Simulation summary

We ran rigid-ion Morse (force field) on SnZrBa2O6 (P4/mmm) (remark: without LO-TO splitting) and found that its maximum zone-center phonon frequency (no LO-TO splitting) is 839 cm^-1.